Calculated properties

Pb$_3$Sr$_5$F [No. 140] by r²SCAN -> energy of formation -1.31 eV/atom
Fr6H5F [C2/m] by r2SCAN+rVV10 -> energy of formation -0.66 eV/atom
EuLi$_2$GeO$_2$S$_2$ [No. 5] by r²SCAN -> energy of formation -1.87 eV/atom
C$_{14}$H$_{10}$O$_4$Sn [No. 2] by r2SCAN+rVV10 -> energy of formation -0.23 eV/atom
MnCmO$_3$ [No. 62] by r2SCAN+U -> energy of formation -2.89 eV/atom
IrRb$_2$N$_2$ [No. 164] by r2SCAN+rVV10 -> energy of formation -0.10 eV/atom
Ti$_2$ZrN [No. 65] by r²SCAN -> energy of formation -1.11 eV/atom
NH$_4$PO$_2$F$_2$ [No. 62] by r2SCAN+rVV10 -> energy of formation -1.59 eV/atom
AlMgBa$_6$ [No. 139] by r²SCAN -> energy of formation -0.06 eV/atom
Lu$_2$Ba$_3$O$_5$S [No. 123] by r²SCAN -> energy of formation -3.21 eV/atom
AuSc$_3$N [No. 167] by r²SCAN -> energy of formation -1.33 eV/atom
C13H8Cl4N2 [P-1] by r2SCAN+rVV10 -> energy of formation -0.06 eV/atom
Ru$_2$ZrSc [No. 123] by r²SCAN -> energy of formation -0.70 eV/atom
C11H11CaNO7 [P-1, #2] by r2SCAN+rVV10 -> energy of formation -0.70 eV/atom
Sn$_3$GaNa$_3$S$_8$ [No. 166] by r²SCAN -> energy of formation -0.80 eV/atom
NiMg [No. 221] by r²SCAN -> energy of formation -0.09 eV/atom